Computed values

At the rev-vdW-DF2 level, neutral antisite selenium on the sulfur sublattice (site 2 of 6) in Mo₃VS₆Se₂ (Pm) (calculated in a cell of 24 atoms) shows a near-Fermi-level density of states (DOS, window half-width ≈ 0.4 eV) of 0.341 states/eV per atom.
According to DFT-r2SCAN, a bismuth substitutional on gold in delta-AuSn (P6₃/mmc) (1 out of 16) has a near-Fermi-level density of states (DOS, window half-width ≈ 0.4 eV) of 0.374 states/eV per atom.
At the MS-PBEl level, neutral interstitial arsenic in Ni₅GeAs (P4/mmm) (calculated in a cell of 28 atoms) shows a near-Fermi-level density of states (DOS, window half-width ≈ 0.4 eV) of 0.636 states/eV per atom.
According to DFT-r2SCAN, neutral antisite gold on the scandium sublattice (next to 6 Au, 2 Pt and 6 Sc) in Sc₄PtAu₃ (Pmmm) (calculated in a cell of 32 atoms) has a near-Fermi-level density of states (DOS, window half-width ≈ 0.4 eV) of 0.595 states/eV per atom.
According to DFT-r2SCAN, Pd8Si2S (C2/m) has a near-Fermi-level density of states (DOS, window half-width ≈ 0.4 eV) of 0.390 states/eV per atom.
At the vdW-DF2 level, MoPt (Pmma) shows a near-Fermi-level density of states (DOS, window half-width ≈ 0.4 eV) of 0.808 states/eV per atom.
At the DFT-HSE06 level, Nb₁₄ZnSn (P4/mmm) shows a near-Fermi-level density of states (DOS, window half-width ≈ 0.4 eV) of 0.865 states/eV per atom.
According to DFT-HSE06, a lutetium substitutional on yttrium in MgY₂Cu₂ (P4/mbm) (25% Lu-doped) has a near-Fermi-level density of states (DOS, window half-width ≈ 0.4 eV) of 0.719 states/eV per atom.
According to DFT-PBEsol, a neutral missing aluminum atom (next to 8 Fe and 2 Ga) in Fe₁₀GaAl₅ (C2) (calculated in a cell of 32 atoms) has a near-Fermi-level density of states (DOS, window half-width ≈ 0.4 eV) of 0.792 states/eV per atom, a spin polarisation in the vicinity of the Fermi level of -34.36 %, a net spin magnetisation per cell of 39.75 Bohr magnetons and a maximum spin magnetic moment on a single atom of 2.245 Bohr magnetons.
At the DFT-PBEsol level, a silicon substitutional on germanium in LaAg₂SnGe (I4mm) (1 out of 5) shows a near-Fermi-level density of states (DOS, window half-width ≈ 0.4 eV) of 0.278 states/eV per atom.
At the DFT-PBEsol level, a silicon substitutional on arsenic in U₂AsN₂ (P-3m1) (16.7% Si-doped) shows a near-Fermi-level density of states (DOS, window half-width ≈ 0.4 eV) of 1.676 states/eV per atom, a spin polarisation in the vicinity of the Fermi level of 53.47 %, a net spin magnetisation per cell of 15.18 Bohr magnetons and a maximum spin magnetic moment on a single atom of 1.020 Bohr magnetons.
According to r2SCAN+rVV10, FeCoNi₃Pt₃ (C2/m) has a near-Fermi-level density of states (DOS, window half-width ≈ 0.4 eV) of 0.736 states/eV per atom, a spin polarisation in the vicinity of the Fermi level of -64.08 % and a maximum spin magnetic moment on a single atom of 3.408 Bohr magnetons.
At the DFT-PBEsol level, Mg₄Au₅Cu (P4/mmm) shows a near-Fermi-level density of states (DOS, window half-width ≈ 0.4 eV) of 0.272 states/eV per atom.
According to DFT-r2SCAN, neutral antisite aluminum on the iridium sublattice in IrCuAl₂ (Cmme) (calculated in a cell of 32 atoms) has a near-Fermi-level density of states (DOS, window half-width ≈ 0.4 eV) of 0.228 states/eV per atom.
According to r2SCAN+rVV10, a ruthenium substitutional on iron in Zr₂Nb₃Fe (R-3m) (1 out of 4) has a near-Fermi-level density of states (DOS, window half-width ≈ 0.4 eV) of 0.852 states/eV per atom.
At the BEEF-vdW level, In₄Ga₂N₅As (P1) shows a near-Fermi-level density of states (DOS, window half-width ≈ 0.4 eV) of 0.081 states/eV per atom.
At the DFT-r2SCAN level, neutral hydrogen in an interstitial position in Y₃PtAuAgIn₃ (P3) (calculated in a cell of 27 atoms) shows a near-Fermi-level density of states (DOS, window half-width ≈ 0.4 eV) of 0.344 states/eV per atom.
At the r2SCAN+rVV10 level, a zinc substitutional on indium in Au₄InSn₂ (Pbam) (1 out of 4) (remark: doubtful) shows a near-Fermi-level density of states (DOS, window half-width ≈ 0.4 eV) of 0.285 states/eV per atom.
At the DFT-PBEsol level, an arsenic substitutional on sulfur in a sheet of tantalum(IV) sulfide (TaS₂) (4.17% As-doped) (remark: doubtful: the cells may differ in a second way, such as a distortion that only some of them made, so their differences needn't come from the stated change) shows a near-Fermi-level density of states (DOS, window half-width ≈ 0.4 eV) of 0.579 states/eV per atom.
According to DFT-HSE06, Zr substituting for Th (8-fold site) in Th5Pb3 (P63/mcm) (1 in 20) has a near-Fermi-level density of states (DOS, window half-width ≈ 0.4 eV) of 0.547 states/eV per atom.
At the r2SCAN+SOC level, a neutral missing gold atom in Sc₄AuAg₂In (R-3m) (calculated in a cell of 32 atoms) shows a near-Fermi-level density of states (DOS, window half-width ≈ 0.4 eV) of 0.809 states/eV per atom.
According to DFT-PBEsol, a neutral missing scandium atom (13-fold site) in Sc₄CSe₃ (Cmmm) (calculated in a cell of 32 atoms) has a near-Fermi-level density of states (DOS, window half-width ≈ 0.4 eV) of 0.313 states/eV per atom.
According to DFT-r2SCAN, RuRh₃Co₅ (Fmm2) has a near-Fermi-level density of states (DOS, window half-width ≈ 0.4 eV) of 1.044 states/eV per atom, a spin polarisation in the vicinity of the Fermi level of -30.89 %, a maximum spin magnetic moment on a single atom of 2.057 Bohr magnetons and a ΔE_mix vs. I4/mmm Rh₄Co₅ and I4/mmm Ru₄Co₅ of 13.03 meV atom⁻¹.
According to HSE03, a selenium substitutional on sulfur (next to 3 Al and 1 Zn) in ZnAl₅S₈ (F-43m) (1 out of 32) (remark: doubtful) has a near-Fermi-level density of states (DOS, window half-width ≈ 0.4 eV) of 0.149 states/eV per atom.
At the DFT-r2SCAN level, Nb₅V₂CN₆ (P3m1) shows a near-Fermi-level density of states (DOS, window half-width ≈ 0.4 eV) of 0.298 states/eV per atom.
At the DFT-HSE06 level, Hf substituting for Ti (site 3 of 5) in Ti5V3Al2N6 (P3m1) (5% Hf) (remark: doubtful: differences from other cells or methods may come from unequal k-meshes, smearings or other settings) shows a near-Fermi-level density of states (DOS, window half-width ≈ 0.4 eV) of 0.340 states/eV per atom.
At the DFT-HSE06 level, a neutral missing manganese atom in MnPd₇ (Fm-3m) (calculated in a cell of 32 atoms) (remark: not the ground state) shows a near-Fermi-level density of states (DOS, window half-width ≈ 0.4 eV) of 0.536 states/eV per atom, a spin polarisation in the vicinity of the Fermi level of -68.81 % and a maximum spin magnetic moment on a single atom of 4.475 Bohr magnetons.
According to r2SCAN+rVV10, Rh₃NiZn₄ (P4/mmm) has a near-Fermi-level density of states (DOS, window half-width ≈ 0.4 eV) of 0.539 states/eV per atom.
At the DFT-r2SCAN level, a neutral missing gallium atom (next to 8 Ga and 4 Mg) in MgZnGa₆ (P4/mmm) (calculated in a cell of 32 atoms) shows a near-Fermi-level density of states (DOS, window half-width ≈ 0.4 eV) of 0.362 states/eV per atom.
According to DFT-HSE06, TiCu2Al (Fm-3m) has a near-Fermi-level density of states (DOS, window half-width ≈ 0.4 eV) of 0.318 states/eV per atom.
According to DFT-PBEsol, a vanadium substitutional on titanium in Ti₂In (I4/mmm) (1 out of 18) has a near-Fermi-level density of states (DOS, window half-width ≈ 0.4 eV) of 1.023 states/eV per atom, a spin polarisation in the vicinity of the Fermi level of -0.60 %, a net spin magnetisation per cell of 0.449 Bohr magnetons and a maximum spin magnetic moment on a single atom of 0.785 Bohr magnetons.
At the DFT-r2SCAN level, Ti4C3Sb (P63/mmc) shows a near-Fermi-level density of states (DOS, window half-width ≈ 0.4 eV) of 0.397 states/eV per atom.